Within r2SCAN, interstitial C in wurtzite AlN (P63mc) (charge +1, Cs symmetry) is found to have a bond length r(C–N) in the defect centre of 1.240 Å and a total spin magnetic moment of 1 μB.
a 5-atom Fe cluster on TiN(111), with a full layer of NH in the places of the next N was studied in r2SCAN+rVV10 (remark: an idealized termination; this method missed its lab check; reactions weren't searched for, so a lower one may exist), where its relative energy of the surface-bond-cleaving geometry versus the lowest-lying intact geometry equals -2.39 eV.
Within r2SCAN+rVV10, the ligand transfer F* + AlH(CH3)2 → H* + AlF(CH3)2, which hands H to a top Li atom (originally bonded to 5 F) on LiF(100) slab (1.18 nm² supercell) (remark: this method missed its lab check on barriers; no saddle was found; the ligand ends on another atom) is found to have a ΔE‡ relative to the adsorbed state of 2.07 eV.
Within HSE06-D3(BJ)//r2SCAN+rVV10 with a ωB97M-V cluster correction, the etch step (*Ge)SiCl3 + HCl(g) → *GeH + SiCl4(g) (HCl breaking the last Si-Ge back bond) on H-terminated Ge(111) (one H per surface Ge atom) (cell area 1.25 nm²) (remark: not checked against measurements) is found to have a binding energy of the reactant to the surface (negative if bound) of -0.21 eV, an overall reaction energy (isolated reactants to isolated products) of -0.19 eV, a ΔE (separated reactants → adsorbed products) of -0.55 eV and a desorption energy E_des of the volatile product of 0.36 eV.
the reaction Co(tmeda)Cl2* → CoCl2* + tmeda* on Si-terminated CoSi2(111) precovered with 2.7 N(CH3)2 per nm² (1.49 nm² cell, tmeda: tetramethylethylenediamine) was studied in harmonic transition-state theory on RPBE//rev-vdW-DF2 (remark: a bond is so stretched that an adsorbate may be little more than its pieces; includes a transfer of charge that depends on the cell, and is probably overstated; DFT didn't follow the whole path; may be too fast, as any rise to the separated fragments isn't counted; further bonds break past the saddle; the reactant is unbound in this method, so this means little), where its log10 of the forward rate coefficient in s⁻¹ at 200 °C equals 13.0, its log10 of the forward rate coefficient in s⁻¹ at 300 °C equals 13.1 and its log10 of the forward rate coefficient in s⁻¹ at 400 °C equals 13.1.
A defect pair of a gallium-on-tin substitution and an indium-on-tin substitution (Ga(Sn)–In(Sn)) in rutile SnO2 (P42/mnm) (charge -1, spin 1/2, about Cs symmetry, nucleus: O with 1 Ga at 2.13 Å, 1 Sn at 2.16 Å and 1 In at 2.28 Å, with the most spin) was studied in PBEsol on HSE06 geometries, where its ¹⁷O isotropic hyperfine coupling constant equals -20.4 MHz, its electron–nuclear dipolar coupling constant T for ¹⁷O (A∥ = A_iso + 2T) equals -78.9 MHz, its eQV_zz/h at the ¹⁷O nucleus equals -5.25 MHz and its site spin magnetisation (Voronoi-cell integration) equals 0.553 electrons.
Within spin-polarized r2SCAN+rVV10 on geometries relaxed without spin, WZ Al0.86Sc0.14N(0001) between N-terminated WN(0001) plates with no voltage across them (8-cation-plane alloy film, zigzag-chain minority-cation order, NiAs-type WN strained to match, abrupt contacts, single-domain state) (remark: the same calculation in HSE06 missed its lab check; an electrode reconstructed) is found to have a conduction-band offset from the electrode Fermi level (P away from the interface) of 3.12 eV, an electron injection barrier at the electrode to which the polarization points of 3.39 eV, a φBp at the interface where P points from the electrode into the film of 0.81 eV and a φBp at the interface where P points from the film into the electrode of 0.53 eV.
SiO2(101)-supported Re_3 (α-cristobalite phase, 2.4 –OSiMe3 and 2.4 –OH per nm² of surface) (lowest-energy geometry found, no chemical reaction with the support) was studied in r2SCAN+rVV10 (remark: this method missed its lab check; an atom lies within the surface; may include a change of the surface itself; rests on an intact structure that is metastable against reacting with the surface), where its energy gain per atom on clustering of isolated adatoms (positive if clustering is favorable) equals 2.50 eV and its single-atom removal energy, referenced to an isolated adatom on the surface equals 3.85 eV.
An O atom (bonded to 4 Zn; 3.59 Å from the defect) (the higher in shift of 2 such) at interstitial H (charge -1; as a hydroxyl; nearest metals Zn at 2.3 Å, Zn at 2.5 Å, Zn at 2.8 Å, Zn at 3.0 Å and Zn at 3.4 Å) in gallium zinc oxide (amorphous, 1 Ga per 5 Zn) was studied in r2SCAN (remark: not checked against measurements; a learned potential made the glass; metals trap two of the electrons, and in HSE06 such forms are almost never as stable as charge +1; includes a lasting rearrangement of the glass; without the cell's charged background, about 0.2 eV higher per unit of positive charge; with the core hole its sign may differ), where its O 1s binding energy shift without final-state effects, relative to the O average in the defect-free film equals -0.14 eV and its initial-state contribution to the O 1s binding energy shift, referenced to the same atom with no defect present equals 0.11 eV.
The reaction NH3(g) + CH3* → NH2* + CH4(g) (exchange with a surface group; the molecule's H atom bonds to the surface group's C atom, and the rest of the molecule stays on the surface) at a surface Ga atom on otherwise clean GaN(10-10) under −1.5% in-plane strain (N-H at a neighbouring site, 1.28 nm² periodic surface cell) was studied in rev-vdW-DF2//r2SCAN+rVV10 (remark: not checked against measurements; a higher saddle may lie on the way; the barrier may be largely the molecule's release from another site; the saddle covers only a later part of the step; the saddle covers only part of the step), where its activation energy of the reverse reaction starting from the adsorbed products equals 0.54 eV.
An O atom (bonded to 3 In; 3.33 Å from the defect) at interstitial H (charge -1; as a hydroxyl; nearest metals Ga at 2.4 Å, Ga at 2.5 Å, Ga at 2.5 Å, In at 2.9 Å and Ga at 3.2 Å) in indium gallium oxide (amorphous, 1 In per 2 Ga) was studied in LAK on r2SCAN geometries (remark: such values missed their lab check; a learned potential made the glass; metals trap two of the electrons, and in HSE06 such forms are almost never as stable as charge +1), where its nuclear quadrupole coupling constant C_Q of ¹⁷O equals 5.49 MHz.
Within r2SCAN, an O atom (bonded to 1 In and 2 Ga; to 3 Ga without the defect; 3.52 Å from the defect) at an O vacancy holding two H (charge +2; as one H on metal and a hydroxyl; the missing O was bonded to 3 Ga; nearest metals Ga at 1.8 Å, Ga at 2.1 Å, Ga at 2.1 Å, Ga at 3.1 Å and Ga at 3.6 Å) in amorphous In-Ga oxide (In:Ga = 1:5) (remark: not checked against measurements; a learned potential made the glass; without the cell's charged background, about 0.2 eV higher per unit of positive charge; with the core hole its sign may differ) is found to have an O 1s binding energy shift without final-state effects, relative to the O average in the defect-free film of 0.00 eV and an initial-state contribution to the O 1s binding energy shift, referenced to the same atom with no defect present of -0.07 eV.
Within PBEsol on r2SCAN geometries, a germanium-on-zirconium substitution (Ge(Zr)) in ZrN (Fm-3m) (remark: not checked against measurements) is found to have a dissolution energy of Ge with elemental bulk Ge and Zr as reference states of 5.36 eV.
AlHI2 adsorbed on Al-terminated D023-ZrAl3(110) was studied in RPBE//rev-vdW-DF2 (remark: the same calculation in rev-vdW-DF2 missed its lab check on binding energies), where its Gibbs free energy change on adsorption (harmonic) at 200 °C and 10 Pa equals -0.40 eV, its Gibbs free energy change on adsorption (harmonic) at 300 °C and 10 Pa equals -0.13 eV and its Gibbs free energy change on adsorption (harmonic) at 400 °C and 10 Pa equals 0.14 eV.
A platinum-on-indium substitution (Pt(In)) in bixbyite In2O3 (Ia-3) (S6-symmetric In site, q = +2, 1 unpaired electron(s), no free-carrier scattering) was studied in HSE06 (partly with r2SCAN force constants) + T-matrix and Boltzmann transport (remark: the same calculation in r2SCAN missed its lab check on dopants that give free carriers; the defect's scattering is probably a little low; leaves out scattering by the defect's spin or reorientation), where its lattice thermal conductivity at room temperature for a defect concentration of 1 × 10¹⁷ cm⁻³ equals 12.8 W m⁻¹ K⁻¹, its lattice thermal conductivity at room temperature for a defect concentration of 1 × 10¹⁸ cm⁻³ equals 12.7 W m⁻¹ K⁻¹, its kL (300 K, defect conc. 1e19 cm⁻³) equals 12.6 W m⁻¹ K⁻¹, its lattice thermal conductivity (LTC) with 1 × 10^20 defects/cm^3 at room temperature equals 11.5 W m⁻¹ K⁻¹ and its phononic thermal conductivity at room temperature with 1 × 10²¹ defects per cubic centimetre equals 7.71 W m⁻¹ K⁻¹.
adsorbed CH4 → adsorbed CH3 + adsorbed H on θ-CuAl2(101) with Al/Cu termination was studied in harmonic transition-state theory on r2SCAN+rVV10//rev-vdW-DF2 (remark: the same calculation in rev-vdW-DF2 missed its lab check on barriers), where its log10 of the forward rate coefficient in s⁻¹ at 200 °C equals -4.1, its log10 of the forward rate coefficient in s⁻¹ at 300 °C equals -1.6, its log10 of the forward rate coefficient in s⁻¹ at 400 °C equals 0.2, its log₁₀(k_−1/s⁻¹), reverse step, per site with θ = 1 for each reacting adsorbate, T = 300 °C equals -1.1 and its common logarithm of the reaction probability per molecule striking the surface from the gas at 300 °C equals -12.9.